First-principles data

Calculations on terbium cobalt boride (TbCo4B4) [P4_2/nmc] with DFT-r2SCAN yield a density of states at the Fermi energy of 0.38 per eV per atom.
Calculations on Y2MoRu3 [R-3m] with DFT-r2SCAN yield a 450 nm reflectance of 62 %, a 550 nm reflectance of 63 %, a 633 nm reflectance of 61 % and a 650 nm reflectance of 61 %.
Calculations on V$_2$WOs [No. 225] with DFT-r2SCAN yield a CIE L* of 81, a CIE a* of -2, a b* coordinate in CIELAB colour space of 1 and a chroma C* of 2.
Calculations on CsMn$_3$O$_6$ [No. 5] with r2SCAN+U yield an n-type DOS effective mass of 3.4 m0, an effective density of states in the conduction band at 300 K of 1.6e+20 per cm³, an energy distance to the next-lowest conduction band with the same spin orientation of 0.16 eV, a hole effective mass m$_p$* of 24 m0, a hole DOS mass m$_{dh}$ of 23 m0 and an effective density of states in the valence band at 300 K of 2.7e+21 per cm³.
With DFT-r2SCAN, we obtain for Hf$_5$In$_4$Al [No. 123] a real part of the dielectric constant at a wavelength of 633 nm of 3.0 and an ε″(633 nm) of 18.
With DFT-r2SCAN, we obtain for Pd$_3$Au$_3$Zn$_2$ [No. 189] a ΔE$_f$ of -0.32 eV/atom.
Calculations on Ca$_2$C$_2$At [No. 15] with DFT-r2SCAN yield an average net Bader charge per Ca atom of 1.45 e, an average net Bader charge per C atom of -1.03 e and an average net Bader charge per At atom of -0.84 e.
With r2SCAN+rVV10, we obtain for C$_{18}$H$_{28}$CoN$_{14}$O$_2$S$_2$ [No. 2] a mean atoms-in-molecules (AIM) basin volume for Co of 9.1 Å^3, a mean atoms-in-molecules (AIM) basin volume for C of 8.8 Å^3, a mean atoms-in-molecules (AIM) basin volume for O of 21.6 Å^3, a mean atoms-in-molecules (AIM) basin volume for N of 13.1 Å^3, a mean atoms-in-molecules (AIM) basin volume for H of 5.7 Å^3 and a mean atoms-in-molecules (AIM) basin volume for S of 33.0 Å^3.
Calculations on SnVSe$_2$ [No. 187] with DFT-r2SCAN yield a mean atomic volume of 22.6 Å³ per atom.
Calculations on TlNb(AsO4)2 [P-3m1] with r2SCAN shifted to the HSE06 gap yield an E$_{onset}$ (direct absorption, α = 1/μm) of 4.18 eV, a computed blueshift of the absorption onset from the bandgap of 0.33 eV, an E$_{onset}$ (direct absorption, α = 10/μm) of 4.93 eV, a linear absorption coefficient (direct transitions, 589 nm) of 0.00 per μm and a theoretical maximum power conversion efficiency of a 0.5 μm thick solar cell from direct absorption of 0.0 %.
Calculations on C$_8$H$_{14}$N$_{18}$ [No. 14] with r2SCAN+rVV10 yield a minimum H–N interatomic distance of 1.03 Å, a minimum C–H interatomic distance of 1.08 Å, a nearest-neighbour N–N distance of 1.26 Å and a minimum C–N interatomic distance of 1.34 Å.
With r2SCAN+rVV10, we obtain for C$_{10}$H$_{21}$ClN$_2$O [No. 4] a size of the Cl NMR quadrupolar coupling C$_Q$ of 5.13 MHz and a highest Cl NQR frequency of 2.57 MHz.
Calculations on Sr$_2$In$_5$Sn$_4$ [No. 12] with DFT-r2SCAN yield a main component V$_{zz}$ of the EFG tensor at Sr of -2.10 ×10²¹ V/m², a Sr quadrupolar asymmetry parameter η$_Q$ of 0.45, a size of the Sr NMR quadrupolar coupling C$_Q$ of 15.5 MHz and a highest Sr NQR frequency of 2.54 MHz.
With r2SCAN+rVV10, we obtain for K$_2$SrThTe$_4$ [No. 10] an E(VB) − E(VB−1) of 0.07 eV.
Calculations on ZrNbMn$_2$ [No. 139] with DFT-r2SCAN yield a largest on-site spin moment (sphere-integrated) of 3.56 Bohr magnetons.
With DFT-r2SCAN, we obtain for RbGdCu$_2$P$_2$ [No. 164] a total magnetic moment per atom of 0.00 μB per atom.